Calculated properties

Formula  Space group  Functional  Remark  Heat of formation [eV atom⁻¹]
PtAu₃  I4/mmm, tetragonal  DFT-PBEsol  -  0.03
Ag₂InGaGeO₆  C2, monoclinic  revTPSS  doubtful: it includes the strain energy of another functional's geometry  -1.21